DFT results

formula & space group & functional & energy of formation [eV/atom] \\
\hline
SrZn$_{2}$Ge$_{2}$ & C2/m, monoclinic & DFT (r2SCAN) & -0.4 \\
HfNbAl$_{6}$ & P4/mmm, tetragonal & DFT (r2SCAN) & -0.4 \\
ZnCrRhO$_{4}$ & Imma, orthorhombic & r²SCAN+U & -1.8 \\
RbNiNpS$_{4}$ & P2$_{1}$/m, monoclinic & DFT (r2SCAN) & -1.2 \\
CsS$_{3}$ & P$\bar{1}$, triclinic & r²SCAN+rVV10 & -0.7 \\
CoNiGa$_{2}$ & Cmcm, orthorhombic & DFT (r2SCAN) & -0.3 \\
La$_{6}$ZnGa & I4/mmm, tetragonal & DFT (r2SCAN) & -0.3 \\
LiMn(CO$_{3}$)$_{2}$ & P$\bar{1}$, triclinic & r²SCAN+U & -1.8 \\
La$_{3}$AsTe$_{2}$ & P$\bar{3}$m1, trigonal & r²SCAN+rVV10 & -1.9 \\
AgSBr3 & P-1 & r²SCAN+rVV10 & -0.2 \\
Mn$_{2}$Ni$_{9}$Ga & P4/mmm, tetragonal & DFT (r2SCAN) & -0.2 \\
TaZnGa$_{2}$ & I$\bar{4}$m2, tetragonal & DFT (r2SCAN) & -0.2 \\
Ti$_{3}$Cu$_{4}$Ge$_{4}$ & Immm, orthorhombic & DFT (r2SCAN) & -0.3 \\
YbIr3B2 & P6/mmm & DFT (r2SCAN) & -0.7 \\
BaAu$_{2}$Ga$_{5}$ & C2/m, monoclinic & DFT (r2SCAN) & -0.4 \\
HfWCr & Imma, orthorhombic & DFT (r2SCAN) & 0.0 \\